DFT results

- hexagonal YCu4Ga6 [P-6m2], cadmium incorporated on the gallium sublattice (12-fold site), 1 in 18: HSE06 density of states within about 0.4 eV of the Fermi level 0.268 states/eV per atom
- monoclinic MoCrAs2P2 [Cm]: r2SCAN+rVV10 density of states within about 0.4 eV of the Fermi level 0.343 states/eV per atom, energy of mixing from MoCrAs4 and MoCrP4 in the Cm structure 15.60 meV/atom
- tetragonal HfTa2Si2 [P4/mbm]: MS2 density of states within about 0.4 eV of the Fermi level 0.293 states/eV per atom
- corundum-type Ti2O3 [R-3c], scandium incorporated on the titanium sublattice, 1 in 16: HSE06 (remark: doubtful: a missing or small moment may come from starting with too little spin, or none) density of states within about 0.4 eV of the Fermi level 0.075 states/eV per atom
- tetragonal CaCo2SiGe [I4mm], indium incorporated on the germanium sublattice, 20% In: HSE12s density of states within about 0.4 eV of the Fermi level 0.230 states/eV per atom
- Ba3RuCu2O9 [P-3m1]: HSE06 density of states within about 0.4 eV of the Fermi level 0.238 states/eV per atom, spin polarisation near the Fermi level 63.62 %, largest spin moment on one atom 1.044 μB
- Y2RuNi [P4/mmm]: HSE06 density of states within about 0.4 eV of the Fermi level 0.334 states/eV per atom
- tetragonal BaSrGa2Al2 [P4mm]: optB86b-vdW density of states within about 0.4 eV of the Fermi level 0.360 states/eV per atom
- hexagonal Ta2Mo5C3N4 [P-6m2]: r2SCAN+SOC density of states within about 0.4 eV of the Fermi level 0.408 states/eV per atom
- monoclinic Sc3SiTe2 [C2/m], zinc incorporated on the silicon sublattice, 1 in 6: HSE06 density of states within about 0.4 eV of the Fermi level 0.317 states/eV per atom
- hexagonal TaIrRh [P63/mmc]: N12 density of states within about 0.4 eV of the Fermi level 0.665 states/eV per atom
- orthorhombic VW4Si10 [Fmmm], neutral tungsten vacancy defect (site 2 of 2), 45-atom cell: rev-vdW-DF2 density of states within about 0.4 eV of the Fermi level 0.255 states/eV per atom
- orthorhombic Ti6Cu4In3Pb3 [Amm2]: optB86b-vdW density of states within about 0.4 eV of the Fermi level 0.768 states/eV per atom
- tetragonal ZrTa3Nb4 [P4/mmm], neutral tantalum vacancy defect (site 2 of 3), 32-atom cell: HSE06 density of states within about 0.4 eV of the Fermi level 1.029 states/eV per atom
- rhombohedral Pt2Ag3 [R-3m]: PBEsol density of states within about 0.4 eV of the Fermi level 0.394 states/eV per atom
- cubic NiBi2 [Pa-3], (110) facet, 6.9 Å film: LDA density of states within about 0.4 eV of the Fermi level 0.541 states/eV per atom
- Cr5NiS8 [P-1]: r2SCAN (remark: not the ground state) density of states within about 0.4 eV of the Fermi level 0.287 states/eV per atom, spin polarisation near the Fermi level 0.91 %, largest spin moment on one atom 3.140 μB
- CoNi2Sb [P4/mmm], Si substituting for Sb, 1 in 8: r2SCAN density of states within about 0.4 eV of the Fermi level 0.838 states/eV per atom
- AlB2 [P6/mmm], Cr substituting for Al, 6.25% Cr: optPBE-vdW density of states within about 0.4 eV of the Fermi level 0.143 states/eV per atom
- tetragonal Pt5SiBi [P4/mmm], neutral antisite platinum on the bismuth sublattice, 28-atom cell: r2SCAN+SOC (remark: doubtful: the average over energy may be far from the value at the Fermi level itself, and can even change the other way) density of states within about 0.4 eV of the Fermi level 0.465 states/eV per atom
- V3SnO8 [P2], neutral V vacancy (site 2 of 3), 24-atom cell: r2SCAN density of states within about 0.4 eV of the Fermi level 0.063 states/eV per atom, spin polarisation near the Fermi level 72.44 %, net spin moment of the cell 1 μB, largest spin moment on one atom 0.806 μB
- tetragonal MoPt3 [P4/mmm], rhenium incorporated on the molybdenum sublattice, 1 in 9: HSE06 density of states within about 0.4 eV of the Fermi level 0.580 states/eV per atom
- tetragonal Y2IrNi3As4 [P-4m2], neutral antisite iridium on the nickel sublattice (4-fold site), 30-atom cell: PBEsol density of states within about 0.4 eV of the Fermi level 0.424 states/eV per atom
- hexagonal Zr2Pt2GaAl [P-6m2], neutral aluminum vacancy defect, 36-atom cell: r2SCAN density of states within about 0.4 eV of the Fermi level 0.636 states/eV per atom